Calculated properties

Sb diffusion along the Σ11 (113)[1-10] symmetric tilt grain boundary in fcc Rh / r2SCAN (remark: this method missed its lab check) / relative stability of substitutional Sb (energy above the lowest-energy Sb state there): 0.00 eV / energy of the Sb_Rh–V_Rh pair relative to the most stable Sb state there: 1.00 eV